Calculated properties

Calculations on Fe₃Co₂Ni (Cmmm, #65) (-2% biaxial strain in the (001) plane) with PBE yield a density of states N(E) averaged over approximately E_F ± 0.2 eV of 0.915 states/eV per atom, a spin polarization near E_F of -70.38 %, a maximum atom-resolved spin moment of 2.720 μB, a strain energy of 1.721 meV per atom and a direction-averaged in-plane stress σ_ip (positive for tension) of -1.355 GPa.

Calculations on GaAlPSb (R3m, #160) with LDA (remark: doubtful) yield a density of states N(E) averaged over approximately E_F ± 0.2 eV of 0.030 states/eV per atom.

With PBEsol, we obtain for GaAlAsSb (C2/m) a density of states N(E) averaged over approximately E_F ± 0.2 eV of 0.345 states/eV per atom and a Fermi velocity averaged over the Fermi surface of 10.84 10⁵ m/s.

Calculations on Ca₂CdGe (Fmmm, #69) with LAK yield a density of states N(E) averaged over approximately E_F ± 0.2 eV of 0.299 states/eV per atom.

With PBE, we obtain for TiO (P-62m) (remark: doubtful) a density of states N(E) averaged over approximately E_F ± 0.2 eV of 0.146 states/eV per atom.

Calculations on IrGe (Pnma, #62) (+1% biaxial strain in the (001) plane, other dimensions held) with TPSS yield a density of states N(E) averaged over approximately E_F ± 0.2 eV of 0.528 states/eV per atom, a strain energy of 4.221 meV per atom and a direction-averaged in-plane stress σ_ip (positive for tension) of 4.188 GPa.

Calculations on Ge3Sn (P-4m2) with rSCAN yield a density of states N(E) averaged over approximately E_F ± 0.2 eV of 0.030 states/eV per atom.

With PBEsol, we obtain for Nb₄P₂O (P6̄m2, #187) a density of states N(E) averaged over approximately E_F ± 0.2 eV of 0.469 states/eV per atom.

Calculations on a free-standing 2D crystal of Cr₂S₂Se with PBEsol yield a density of states N(E) averaged over approximately E_F ± 0.2 eV of 0.688 states/eV per atom and a maximum atom-resolved spin moment of 2.792 μB.

Calculations on RuCo (Pm3̄m, #221) with WC yield a density of states N(E) averaged over approximately E_F ± 0.2 eV of 1.695 states/eV per atom, a Fermi velocity averaged over the Fermi surface of 3.204 10⁵ m/s, a spin polarization near E_F of -50.35 % and a maximum atom-resolved spin moment of 1.313 μB.

With PBEsol, we obtain for VO₂(R) a density of states N(E) averaged over approximately E_F ± 0.2 eV of 0.498 states/eV per atom, a spin polarization near E_F of 86.74 % and a maximum atom-resolved spin moment of 1.001 μB.

With LDA, we obtain for VTiC₂ (R3̄m, #166) a density of states N(E) averaged over approximately E_F ± 0.2 eV of 0.391 states/eV per atom and a Fermi velocity averaged over the Fermi surface of 4.269 10⁵ m/s.

With LAK, we obtain for TaNbMo2P4 (Pmm2) a density of states N(E) averaged over approximately E_F ± 0.2 eV of 0.343 states/eV per atom.

With rev-vdW-DF2, we obtain for GeSi₂C₂ (R3m, #160) (at 3 GPa) a density of states N(E) averaged over approximately E_F ± 0.2 eV of 0.212 states/eV per atom.

With PBE, we obtain for NaGe₂ (P3̄m1, #164) a density of states N(E) averaged over approximately E_F ± 0.2 eV of 0.471 states/eV per atom and a Fermi velocity averaged over the Fermi surface of 4.963 10⁵ m/s.

Calculations on body-centered cubic Ni with r2SCAN yield a density of states N(E) averaged over approximately E_F ± 0.2 eV of 1.675 states/eV per atom and a Fermi velocity averaged over the Fermi surface of 3.197 10⁵ m/s.

Calculations on 4H-Ag (P63/mmc) with revPBE yield a density of states N(E) averaged over approximately E_F ± 0.2 eV of 0.288 states/eV per atom and a Fermi velocity averaged over the Fermi surface of 13.46 10⁵ m/s.

With rev-vdW-DF2, we obtain for SnZnSeTe (R3m, #160) a density of states N(E) averaged over approximately E_F ± 0.2 eV of 0.089 states/eV per atom.

With PBE, we obtain for MgAuSn (F-43m) (on the lattice of MgCuSn) a density of states N(E) averaged over approximately E_F ± 0.2 eV of 0.323 states/eV per atom, a Fermi velocity averaged over the Fermi surface of 10.54 10⁵ m/s, an isotropically averaged Drude plasma energy of 7.101 eV and a direction-averaged ρλ of 11.17 10⁻¹⁶ Ω m².

Calculations on CuSn (P4/mmm, #123) with r2SCAN yield a density of states N(E) averaged over approximately E_F ± 0.2 eV of 0.362 states/eV per atom.

Calculations on TiHfCN (P4/mmm, #123) (+1.6% uniaxial strain along [001]) with PBEsol yield a density of states N(E) averaged over approximately E_F ± 0.2 eV of 0.308 states/eV per atom, a Fermi velocity averaged over the Fermi surface of 6.424 10⁵ m/s, a strain energy of 4.905 meV per atom and a uniaxial stress (tension positive) of 8.663 GPa.

Calculations on Cs₂AuInBr₆ (P4/mmm, #123) (on the lattice of Cs2AuInI6) with PBE (remark: doubtful) yield a density of states N(E) averaged over approximately E_F ± 0.2 eV of 0.103 states/eV per atom.

Calculations on Li₂AuIn (F4̄3m, #216) (at 5 GPa) with r2SCAN yield a density of states N(E) averaged over approximately E_F ± 0.2 eV of 0.275 states/eV per atom and a Fermi velocity averaged over the Fermi surface of 11.53 10⁵ m/s.

With r2SCAN, we obtain for L12 AlPt₃ a density of states N(E) averaged over approximately E_F ± 0.2 eV of 0.651 states/eV per atom and a Fermi velocity averaged over the Fermi surface of 4.017 10⁵ m/s.

With revTPSS, we obtain for Ta₂S₅ (Cmmm, #65) (at 1.5 GPa) a density of states N(E) averaged over approximately E_F ± 0.2 eV of 0.519 states/eV per atom.

Calculations on In3GaP4 (I-43m) with LDA yield a density of states N(E) averaged over approximately E_F ± 0.2 eV of 0.373 states/eV per atom.

Calculations on Ni5Mg4Ga (P4/m) with r2SCAN yield a density of states N(E) averaged over approximately E_F ± 0.2 eV of 0.563 states/eV per atom.

Calculations on BaMgAs (I4/mmm, #139) with PBEsol yield a density of states N(E) averaged over approximately E_F ± 0.2 eV of 0.566 states/eV per atom.

Calculations on Ni₄SiPd₃ (Pm, #6) (spins ferromagnetic) with PBEsol yield a density of states N(E) averaged over approximately E_F ± 0.2 eV of 1.270 states/eV per atom, a spin polarization near E_F of -27.37 % and a maximum atom-resolved spin moment of 0.224 μB.

With PBE, we obtain for CaF2-type PtAl₂ a density of states N(E) averaged over approximately E_F ± 0.2 eV of 0.398 states/eV per atom, a Fermi velocity averaged over the Fermi surface of 9.858 10⁵ m/s, a shear modulus (VRH average) of 39.10 GPa, a Young's modulus E in the Hill approximation of 106.6 GPa, an elastic stiffness constant C11 of 172.8 GPa and an elastic stiffness constant C12 of 108.6 GPa.

With LDA, we obtain for Pb2SeTe (R-3m) (on the lattice of Hg2SeTe) (remark: doubtful) a density of states N(E) averaged over approximately E_F ± 0.2 eV of 0.007 states/eV per atom.

With PBEsol, we obtain for Hf₄PtMg (C2/m, #12) a density of states N(E) averaged over approximately E_F ± 0.2 eV of 0.648 states/eV per atom.